Computed values

YRuAl11 (space group P-1), neutral Al vacancy (next to 12 Al, 1 Ru and 1 Y), 26-atom supercell by r²SCAN => mean outward displacement of first-shell atoms from the defect site -0.022 Å, greatest distance moved by any host atom 0.203 Å
Ni8P (space group I4/mmm), (100) surface, 10.9 Å film by HSE (remark: doubtful: it includes the strain energy of another functional's geometry) => surface energy per unit area 1.36 J/m2